Simulation summary

| crystal | system | method | remark | result |
|---|---|---|---|---|
| bare In0.5Ga0.5As(110) | O atom (bonded to 2 H, and to Ga of the surface) of intact adsorbed H2O, coverage 0.69 per nm² | r2SCAN+rVV10 | the alloy is an ordered stand-in | distance from O to its nearest bonded H neighbour 0.97 angstrom; longest O–H bond length 0.98 angstrom; length of the O-Ga bond to the substrate 2.14 angstrom; z − z(top heavy atom of the adsorbate-free surface) 0.9 angstrom |
| amorphous Ta2O5 surface with OH at an areal density of 4.7 nm⁻² | surface O atom (bonded to 2 H and Ta; donating an H bond to Cl; 2.0 Å below the adsorbate-free surface's top heavy atom) beside the adsorbed product of the step O-H* + TaCl5 → O-TaCl4* + HCl, coverage = 0.79/nm2 | r2SCAN+rVV10 | one small patch, and a learned potential made the glass; the surface is metastable, as it has a lower form; the product may have lower forms | distance from O to its nearest bonded H neighbour 0.97 angstrom; longest O–H bond length 0.98 angstrom; bond distance R(O–Ta) 2.27 angstrom; H···Cl distance of the donated hydrogen bond 2.20 angstrom |